Within r2SCAN, an In atom (neighbours O at 2.09, 2.11, 2.14, 2.14 and 2.29 Å; nearest metal Ga at 3.08 Å; 3.02 Å from the defect) at an O vacancy (charge +1; the missing O was bonded to 1 Ga and 2 Zn; nearest metals Ga at 1.8 Å, Zn at 2.6 Å, Zn at 2.8 Å, In at 3.0 Å and Ga at 3.7 Å) in amorphous InGaZnO4 of low density (4.75 g/cm³) (remark: a learned potential made the glass; this form is never the stable one in HSE06) is found to have a s contribution to the local spin moment in the PAW sphere of -0.001 electrons, an atomic p spin population (PAW sphere) of -0.002 electrons and a d spin density integrated over the atom's PAW sphere of 0.001 electrons.
Tricarbonyl(trimethylenemethane)ruthenium adsorbed on a full inhibitor layer of 1,3-dimethylimidazol-2-ylidene (bound by IMe + H* → C5H9N2*; 0.7 per nm²) on amorphous SiO2 with 4.1 OH per nm² (1.45 nm² cell) was studied in transition-state theory on rev-vdW-DF2//r2SCAN+rVV10 (remark: not checked against measurements; one patch of a glass that a learned potential made; the slab has a lower form; with estimated vibrations), where its activation energy of non-dissociative desorption at 250 °C (Arrhenius) equals 0.52 eV, its log10 of the molecular desorption rate constant in s⁻¹ at 150 °C equals 11.3 and its log10 of the molecular desorption rate constant in s⁻¹ at 250 °C equals 12.5.